DFT results

LAK on r²SCAN geometries gives an O atom (bonded to 3 In and 1 Zn; 3.61 Å from the defect) at interstitial H (charge +1; as a hydroxyl; nearest metals Zn at 2.3 Å, In at 2.6 Å, In at 2.8 Å, In at 2.9 Å and Zn at 3.2 Å) in a-InZnO (In:Zn = 1:2) (remark: such values missed their lab check; a learned potential made the glass) a ¹⁷O QCC (C_Q) of 2.27 MHz.
PBEsol + Boltzmann transport with a constant mean free path gives Zr₃NiO (space group Cmcm, #63) (r2SCAN structure, axes a < c < b) (remark: not checked against measurements) a three-axis average of the transverse orbital MR at a field-mean free path product of 100 T nm of 1.3 %, a three-axis average of the transverse orbital MR at a field-mean free path product of 1000 T nm of 35 %, an orbital LMR at B × MFP = 100 T nm (mean of three axes) of 0.46 % and an orbital LMR at B × MFP = 1000 T nm (mean of three axes) of 8.1 %.